First-principles data

In₂Au₃Pd (C2/m, #12), Cd substituting for Au (next to 8 Au, 3 In and 1 Pd), 1/18 substitution | MS-B86bl | density of states within about 0.4 eV of the Fermi level 0.312 states/eV per atom
K4CdCl6 (R-3c), neutral K vacancy (6-fold site), 44-atom cell | r2SCAN+rVV10 | net spin moment of the cell 0.973 μB | largest spin moment on one atom 0.061 μB
NbPt7 (C2/m), neutral Nb-on-Pt antisite (next to 12 Pt), 32-atom cell, Pt-rich | SevenNet-0 (machine-learned potential) | defect formation energy 0.56 eV
Cd₂MgS₂Se (Imm2, #44) | hybrid DFT (HSE06) | lattice constant a 4.174 Å | lattice constant b 4.185 Å | lattice constant c 17.64 Å
Tl2HgBr4 (C2/m) | hybrid DFT (HSE06) | computed smallest direct gap 2.918 eV
Co2AuSe4 (I41/amd), Cl substituting for Se, 1 in 16 | optB88-vdW (remark: doubtful: it includes the strain energy of another functional's geometry) | substitution energy -0.39 eV
SnAg₃, (100)-oriented film, ~9 Å slab cut parallel to {11-20} of the hexagonal parent structure, with Pd occupying the outermost Ag sites | N12 | work function 4.19 eV
MnCoO4 (Imma) | DFT (PBEsol) | density of states within about 0.4 eV of the Fermi level 0.676 states/eV per atom | spin polarisation near the Fermi level -31.28 % | largest spin moment on one atom 2.495 μB